## AlAsO3 [P6322]
r2SCAN+rVV10 results
rigidity modulus: 37 GPa
tensile modulus: 92 GPa